Q: What does DFT (r2SCAN+U) give for Cu2Cd3O5 in C2/c (start: r²SCAN+U)?
A: The energy gap Eg of the r²SCAN+U calculation used as input to G₀W₀ is 0.21 eV.

Q: What does DFT (r2SCAN+U) give for CuPdO2 in #10 (start: r²SCAN+U)?
A: The energy gap Eg of the r²SCAN+U calculation used as input to G₀W₀ is 0.36 eV.